Computed values

La2AsO2 (P-3m1, trigonal) by r2SCAN (remark: the magnetic order is undecided) => net moment 0.00 μB/atom
VMn2Au (P4/mmm, tetragonal) by r2SCAN => net moment 0.00 μB/atom